Simulation summary

- Ge2C (space group I-4m2, tetragonal): r²SCAN ρ_calc 5.782 g/cm3, mean distance to the closest neighbouring atom 2.097 angstrom, lattice constant a 3.479 angstrom, unit-cell parameter c 14.93 angstrom, mean distance d_avg of the 4 nearest atoms from the C site 2.052 angstrom
- InAl5P4As2 (space group P3m1, trigonal): r²SCAN ρ_calc 3.275 g/cm3, mean distance to the closest neighbouring atom 2.407 angstrom, lattice constant a 3.964 angstrom, unit-cell parameter c 19.51 angstrom, mean distance d_avg of the 4 nearest atoms from the As site 2.479 angstrom
- CaAg2S2 (space group P-3m1, trigonal): r²SCAN ρ_calc 5.122 g/cm3, mean distance to the closest neighbouring atom 2.682 angstrom, lattice constant a 4.178 angstrom, unit-cell parameter c 6.861 angstrom, mean distance d_avg of the 7 nearest atoms from the S site 2.744 angstrom
- PbVO2H (space group P4/mmm, tetragonal): r²SCAN (remark: not the ground state) ρ_calc 8.266 g/cm3, mean distance to the closest neighbouring atom 2.080 angstrom, lattice constant a 3.970 angstrom, unit-cell parameter c 3.711 angstrom, mean distance d_avg of the 12 nearest atoms from the Pb site 2.747 angstrom
- CaF2 (calcium difluoride) (space group P-62m, hexagonal): r²SCAN ρ_calc 3.566 g/cm3, mean distance to the closest neighbouring atom 2.339 angstrom, lattice constant a 6.007 angstrom, unit-cell parameter c 3.490 angstrom, mean distance d_avg of the 9 nearest atoms from the Ca site 2.415 angstrom [lab value: CaF2 (CaF2 type, Fm-3m): density 3.18 g/cm³]
- In3Ga3Al2P8 (space group R3m, rhombohedral): r²SCAN ρ_calc 3.975 g/cm3, mean distance to the closest neighbouring atom 2.401 angstrom, lattice constant a 3.977 angstrom, unit-cell parameter c 78.26 angstrom, mean distance d_avg of the 4 nearest atoms from the P site 2.440 angstrom
- CsClF6 (space group R-3m), -1% uniaxial strain along [11-20]: r²SCAN ρ_calc 3.282 g/cm3, mean distance to the closest neighbouring atom 1.974 angstrom, distance from chlorine to the closest atom in its first coordination shell 1.795 angstrom, longest center-to-vertex distance in the Cl coordination polyhedron 1.798 angstrom
- Ag2Li2ZrO4 (space group C2/m, monoclinic): r²SCAN ρ_calc 5.689 g/cm3, mean distance to the closest neighbouring atom 2.042 angstrom, lattice constant a 11.53 angstrom, lattice parameter b 3.236 angstrom, unit-cell parameter c 7.303 angstrom, β (conventional cell) 124.4 degrees
- TiZn2Sn (space group P4/mmm): r²SCAN ρ_calc 7.458 g/cm3, mean distance to the closest neighbouring atom 2.845 angstrom, lattice constant a 4.024 angstrom, unit-cell parameter c 4.089 angstrom, mean distance d_avg of the 12 nearest atoms from the Zn site 2.861 angstrom
- BeMgZn2Te4 (space group P-42m): r²SCAN ρ_calc 4.955 g/cm3, mean distance to the closest neighbouring atom 2.568 angstrom, lattice constant a 6.124 angstrom, unit-cell parameter c 6.026 angstrom, average bond length from Zn to its 4 closest atoms 2.660 angstrom, average bond length from Mg to its 4 closest atoms 2.748 angstrom
- CuZr2As3 (space group P-4m2, tetragonal): r²SCAN ρ_calc 7.063 g/cm3, mean distance to the closest neighbouring atom 2.694 angstrom, lattice constant a 3.702 angstrom, unit-cell parameter c 8.075 angstrom, mean distance d_avg of the 9 nearest atoms from the Zr site 2.814 angstrom
- In2Al3Sb5 (space group R3m, rhombohedral): r²SCAN ρ_calc 4.823 g/cm3, mean distance to the closest neighbouring atom 2.702 angstrom, lattice constant a 4.471 angstrom, unit-cell parameter c 54.84 angstrom, mean distance d_avg of the 4 nearest atoms from the Al site 2.703 angstrom
- Hf3As4 (space group I-43d, cubic): r²SCAN ρ_calc 10.40 g/cm3, mean distance to the closest neighbouring atom 2.751 angstrom, lattice constant a 8.109 angstrom, mean distance d_avg of the 8 nearest atoms from the Hf site 2.808 angstrom
- spinel magnesium orthogermanate: r²SCAN ρ_calc 4.386 g/cm3, mean distance to the closest neighbouring atom 1.863 angstrom, lattice constant a 8.248 angstrom, average bond length from Ge to its 4 closest atoms 1.782 angstrom [lab value: density 4.38 g/cm³ (spinel), a = 8.255 Å (spinel, high-pressure form)]
- Hf2Pb (space group I4/mmm, tetragonal): r²SCAN ρ_calc 13.93 g/cm3, mean distance to the closest neighbouring atom 3.082 angstrom, lattice constant a 3.700 angstrom, unit-cell parameter c 9.829 angstrom, mean distance d_avg of the 14 nearest atoms from the Hf site 3.290 angstrom
- Ta2AgBr12 (space group P-1, triclinic): r²SCAN+D3(BJ) (remark: doubtful: two programs disagree under rVV10) ρ_calc 5.298 g/cm3
- CaTl2Cl4 (space group C2/m, monoclinic): GGA-PBEsol ρ_calc 4.807 g/cm3, mean distance to the closest neighbouring atom 2.823 angstrom, lattice constant a 13.25 angstrom, lattice parameter b 4.033 angstrom, unit-cell parameter c 8.596 angstrom, β (conventional cell) 117.4 degrees
- NbVB4 (space group Pmmm), 1 + 1 superlattice: r²SCAN ρ_calc 6.048 g/cm3, mean distance to the closest neighbouring atom 1.943 angstrom, lattice constant a 3.053 angstrom, lattice parameter b 3.189 angstrom, unit-cell parameter c 5.275 angstrom, average bond length from Nb to its 12 closest atoms 2.392 angstrom
- Ba2SrSc (space group F-43m): r²SCAN ρ_calc 3.572 g/cm3, mean distance to the closest neighbouring atom 3.947 angstrom, lattice constant a 9.115 angstrom, mean distance d_avg of the 8 nearest atoms from the Sc site 3.947 angstrom
- InB2P2Sb (space group P3m1, trigonal): r²SCAN ρ_calc 4.840 g/cm3, mean distance to the closest neighbouring atom 2.169 angstrom, lattice constant a 3.692 angstrom, unit-cell parameter c 9.304 angstrom, mean distance d_avg of the 4 nearest atoms from the In site 2.459 angstrom
- Y2O2Te (yttrium oxytelluride) (space group I4/mmm, tetragonal): r²SCAN ρ_calc 5.838 g/cm3, mean distance to the closest neighbouring atom 2.481 angstrom, lattice constant a 3.925 angstrom, unit-cell parameter c 12.46 angstrom, mean distance d_avg of the 4 nearest atoms from the Y site 2.241 angstrom
- SiS2 (silicon(IV) sulfide) (space group Pna2_1, orthorhombic): r²SCAN+D3(BJ) ρ_calc 2.393 g/cm3, mean distance to the closest neighbouring atom 2.122 angstrom, lattice constant a 5.849 angstrom, lattice parameter b 7.612 angstrom, unit-cell parameter c 5.748 angstrom, shortest interatomic distance involving Si 2.121 angstrom [lab value: SiS2 (orthorhombic, Ibam): density 2.02 g/cm³]
- BaZnAgSnGe (space group Imm2): GGA-PBEsol ρ_calc 7.101 g/cm3, mean distance to the closest neighbouring atom 2.832 angstrom, lattice constant a 4.570 angstrom, lattice parameter b 4.600 angstrom, unit-cell parameter c 11.17 angstrom, mean distance d_avg of the 4 nearest atoms from the Zn site 2.700 angstrom
- MnZnGa (space group P4/nmm): r²SCAN ρ_calc 6.919 g/cm3, mean distance to the closest neighbouring atom 2.551 angstrom, lattice constant a 3.839 angstrom, unit-cell parameter c 6.189 angstrom, mean distance d_avg of the 9 nearest atoms from the Ga site 2.651 angstrom
- Ti3AlN2 MAX phase: r²SCAN ρ_calc 4.638 g/cm3, mean distance to the closest neighbouring atom 2.203 angstrom, lattice constant a 2.980 angstrom, unit-cell parameter c 18.50 angstrom, mean distance d_avg of the 12 nearest atoms from the Al site 2.898 angstrom
- SnO2 (tin(IV) oxide) (space group I4/m, tetragonal): HSE06 ρ_calc 5.553 g/cm3, mean distance to the closest neighbouring atom 2.049 angstrom, lattice constant a 10.65 angstrom, unit-cell parameter c 3.181 angstrom, mean distance d_avg of the 6 nearest atoms from the Sn site 2.070 angstrom [lab value: SnO2 (rutile, P42/mnm): density 6.85 g/cm³]
- Ge2Se3S (space group Fmm2, orthorhombic): GGA-PBEsol ρ_calc 5.464 g/cm3, mean distance to the closest neighbouring atom 2.466 angstrom, lattice constant a 6.911 angstrom, lattice parameter b 8.544 angstrom, unit-cell parameter c 8.528 angstrom, mean distance d_avg of the 8 nearest atoms from the Ge site 2.916 angstrom
- Ta3W2Ti (space group P4/mmm, tetragonal): r²SCAN ρ_calc 15.53 g/cm3, mean distance to the closest neighbouring atom 2.781 angstrom, lattice constant a 3.240 angstrom, unit-cell parameter c 9.762 angstrom, mean distance d_avg of the 8 nearest atoms from the Ti site 2.865 angstrom
- KLi4CuO2Se (space group P4/mmm): HSE06 ρ_calc 2.686 g/cm3, mean distance to the closest neighbouring atom 2.145 angstrom, lattice constant a 4.144 angstrom, unit-cell parameter c 8.691 angstrom, mean distance d_avg of the 2 nearest atoms from the Li site 2.106 angstrom
- BaZrN2O8 (space group P-3m1): HSE06 ρ_calc 3.952 g/cm3, mean distance to the closest neighbouring atom 1.534 angstrom, lattice constant a 4.945 angstrom, unit-cell parameter c 7.629 angstrom, mean distance d_avg of the 4 nearest atoms from the N site 1.348 angstrom
- Zr2TaB6 (space group P6/mmm, hexagonal): GGA-PBEsol ρ_calc 8.163 g/cm3, mean distance to the closest neighbouring atom 2.022 angstrom, lattice constant a 5.422 angstrom, unit-cell parameter c 3.421 angstrom, mean distance d_avg of the 12 nearest atoms from the Ta site 2.475 angstrom
- NaCl-type cadmium monosulfide, +1.5% uniaxial strain along [001]: HSE06 ρ_calc 5.879 g/cm3, mean distance to the closest neighbouring atom 2.715 angstrom, distance from sulfur to the closest atom in its first coordination shell 2.715 angstrom, longest center-to-vertex distance in the S coordination polyhedron 2.768 angstrom, ⟨ε⊥⟩ -0.419 % [lab value: unstrained CdS (wurtzite, zincblende): density 4.82 g/cm³ (300 K)]